Calculated properties

When hexagonal copper aluminum oxide (101̄0) grown on tetragonal strontium orthotitanate (001) is calculated with r2SCAN+rVV10, the work of separation W_sep is 0.546 J m⁻², the shortest film–substrate distance is 2.01 angstrom and the interfacial dipole shift is 0.795 eV.